At the rev-vdW-DF2 level, the band of the O-C stretch of CH3 bonded to O (mixed with the antisymmetric Si-O stretch of O bonded to two Si; the lower in wavenumber of 2 such; one mode per cell) at the reacting site after the step O-H* + SiPh(OMe)3 → O-SiPh(OMe)2* + MeOH on OH-terminated amorphous SiO2 (4.1 OH nm⁻²) (1.5 nm² supercell) (remark: one small patch, and a learned potential made the glass; the product may have lower forms) shows an avg. bond length (stretching bonds) of 1.448 Å.

According to r2SCAN+rVV10, the band of the Ge-H stretch of GeH bonded to three Si (one mode per cell) at the reacting site after the step SiH3CH3(g) → SiH2CH3* + H* (at neighbouring atoms of two dimers in one row (bare Ge and bare Ge)) on clean Si(001)-2×1 (2.4 nm² cell) (remark: the product may have lower forms) has an avg. bond length (stretching bonds) of 1.542 Å and a longitudinal interatomic force constant (Cartesian IFC) of the bond of 14.8 eV/Å².